DFT results

At the HSE06 on r2SCAN+rVV10 geometries level, a free-standing ZrO$_2$ slab (parent phase: monoclinic P21/c, orientation: (001), cation layers: 6) (with 2 HCl taken up on each face per 27 Å² cell) (remark: not checked against measurements; sensitive to the arrangement of H; the k-mesh can miss a band edge) shows a mean electron affinity χ of the two faces, referenced to the bulk conduction band minimum of 4.51 eV.

At the one-shot HSE06 on r2SCAN+rVV10 orbitals and geometries level, a free-standing Hf$_{0.5}$Zr$_{0.5}$O$_2$ slab (parent phase: monoclinic P21/c, orientation: (100), cation layers: 5) (Hf and Zr in alternate planes, bare) (remark: not checked against measurements; the k-mesh can miss a band edge) shows a bulk-referenced EA on the higher-vacuum-level side of the slab of 3.12 eV and an electron affinity χ of the lower-E$_{vac}$ face, referenced to the bulk conduction band minimum of 2.89 eV.

At the one-shot HSE06 on r2SCAN+rVV10 orbitals and geometries level, an unsupported 3-cation-layer (111) slab cleaved from ferroelectric o-HfO$_2$ (Pca21) (polar axis c, with 4 H2O taken up on each face and 1 × (H⁺ taken off on the positive face and H⁺ added on the negative face) per 45 Å² cell) (remark: not checked against measurements; some molecules are loosely bound and turn easily; sensitive to the arrangement of H; the k-mesh can miss a band edge) shows a bulk-referenced electron affinity (positive polarization face) of 0.71 eV and an electron affinity E$_{vac}$ − E$_C$ (bulk E$_C$, surface with negative bound polarization charge) of -0.16 eV.